DFT-r2SCAN predicts that Sb_Pt in tetragonal Pt2Si (doped with 6.25% antimony) has a density of states within about 0.4 eV of the Fermi level of 0.355 states/eV per atom.
r2SCAN+SOC predicts that triclinic Zr6RuS (space group P-1) has a density of states within about 0.4 eV of the Fermi level of 0.677 states/eV per atom.
r2SCAN+SOC gives O substituting for N (next to 3 Nb and 3 Ti) in Ti2Nb2CN3 (space group C2/m) (8.33% O) a density of states within about 0.4 eV of the Fermi level of 0.327 states/eV per atom.
DFT-HSE06 gives monoclinic Zr3Ti2TaN6 (space group C2/m) a density of states within about 0.4 eV of the Fermi level of 0.339 states/eV per atom.
DFT-HSE06 predicts that Mg2YSi2 (space group P4/mmm) has a density of states within about 0.4 eV of the Fermi level of 0.261 states/eV per atom.
r2SCAN+SOC gives a neutral C vacancy in HfZr3CN3 (space group P4mm) (32-atom cell) a density of states within about 0.4 eV of the Fermi level of 0.299 states/eV per atom.
DFT-PBEsol predicts that As_O (2-fold site) in orthorhombic PdHgRh2O6 (space group Cmmm) (1 in every 18 substituted) has a density of states within about 0.4 eV of the Fermi level of 0.627 states/eV per atom.
DFT-PBEsol predicts that neutral Cu_i in orthorhombic SrCu3O4 (space group Cmmm) (cell size N_atoms = 32) has a density of states within about 0.4 eV of the Fermi level of 0.336 states/eV per atom, a spin polarisation near the Fermi level of 0.42 %, a net spin moment of the cell of 1.044 μB and a largest spin moment on one atom of 0.174 μB.
rVV10 predicts that Re_Mo in hexagonal TiMo2TaS8 (space group P-6m2) (1 in every 6 substituted) has a density of states within about 0.4 eV of the Fermi level of 0.407 states/eV per atom, a spin polarisation near the Fermi level of -3.80 % and a largest spin moment on one atom of 0.087 μB.
DFT-PBEsol gives tetragonal MgAuCu2 (space group P4/mmm) a density of states within about 0.4 eV of the Fermi level of 0.316 states/eV per atom.
r2SCAN+SOC predicts that neutral V_Pd (4-fold site) in tetragonal La2Pd3AgGe4 (space group P-4m2) (cell size N_atoms = 30) has a density of states within about 0.4 eV of the Fermi level of 0.453 states/eV per atom.
BEEF-vdW predicts that neutral V_Au (site 2 of 2) in orthorhombic Sr2Au3Bi (space group Fmmm) (cell size N_atoms = 36) has a density of states within about 0.4 eV of the Fermi level of 0.295 states/eV per atom.
r2SCAN+rVV10 predicts that Nb_Ti in rhombohedral TiTaW2Mo4 (space group R-3m) (doped with 25% niobium) has a density of states within about 0.4 eV of the Fermi level of 0.575 states/eV per atom.
DFT-HSE06 gives InGa4P2Sb3 (space group R3m) a density of states within about 0.4 eV of the Fermi level of 0.028 states/eV per atom.
DFT-r2SCAN predicts that monoclinic Mn3Rh2Se8 (space group C2/m) (remark: not the ground state) has a density of states within about 0.4 eV of the Fermi level of 0.253 states/eV per atom, a spin polarisation near the Fermi level of 54.85 % and a largest spin moment on one atom of 4.461 μB.
rev-vdW-DF2 gives neutral V_Mo in hexagonal ZrTaMo2S8 (space group P-6m2) (cell size N_atoms = 36) a density of states within about 0.4 eV of the Fermi level of 0.361 states/eV per atom.